Calculated properties

formula	case	method	remark	result
a-InGaO (In:Ga = 1:2)	O atom (neighbours Ga at 1.80 Å (which has 4 O), Ga at 1.88 Å (4 O), In at 2.13 Å (5 O); 1.42 Å from the defect) at an O vacancy (charge +2; the missing O was bonded to 1 In and 2 Ga; nearest metals Ga at 1.7 Å, Ga at 1.9 Å, In at 2.2 Å, In at 3.2 Å and Ga at 3.5 Å), 1 eV broadening, energy scale calibrated to ZnO's measured peak	r2SCAN with half a core hole	not checked against measurements; a learned potential made the glass	peak cross-section of the O K-edge absorption (1st of 2 peaks) 1.24 Mb; peak cross-section of the O K-edge absorption (2nd of 2 peaks) 0.81 Mb
amorphous In-Ga-Zn oxide (In:Ga:Zn = 1:3:2)	O atom (neighbours Ga at 1.86 Å (which has 4 O), Ga at 1.92 Å (4 O), Ga at 1.95 Å (3 O); 2.98 Å from the defect) at an O vacancy (charge 0; the missing O was bonded to 2 Ga and 1 Zn; nearest metals Ga at 1.6 Å, Ga at 1.7 Å, Zn at 1.8 Å, Ga at 3.7 Å and Zn at 3.9 Å), 1 eV broadening, energy scale calibrated to ZnO's measured peak	LAK with a full core hole on r2SCAN geometries	not checked against measurements; a learned potential made the glass	peak cross-section of the O K-edge absorption (1st of 3 peaks) 0.96 Mb; peak cross-section of the O K-edge absorption (2nd of 3 peaks) 1.00 Mb; peak cross-section of the O K-edge absorption (3rd of 3 peaks) 0.39 Mb